Computed values

low-density a-InGaZnO₄ model with ρ = 5.53 g·cm⁻³, O atom (bonded to 3 In and 1 Ga; 3.59 Å from the defect) at an O vacancy holding two H (charge +2; as one H on metal and a hydroxyl; the missing O was bonded to 3 In and 1 Ga; nearest metals Ga at 1.9 Å, In at 2.3 Å, In at 2.4 Å, In at 2.6 Å and In at 3.5 Å) by LAK on r²SCAN geometries (remark: such values missed their lab check; a learned potential made the glass; includes a lasting rearrangement of the glass) => electric quadrupole coupling constant C_Q of the O-17 nucleus -2.19 MHz